Calculated properties

Calculations on GaAs in F-43m (in shear on (111) along [1-10], other stresses relaxed) with DFT-r2SCAN yield a strain energy (at 21% shear strain) of 111.8 meV/atom, a strain energy (at 24.5% shear strain) of 147.2 meV/atom, a strain energy (at 28% shear strain) of 184.6 meV/atom, a strain energy (at 31.5% shear strain) of 223.2 meV/atom, a strain energy (at 35% shear strain) of 261.4 meV/atom and a strain energy (at 38.5% shear strain) of 298.0 meV/atom.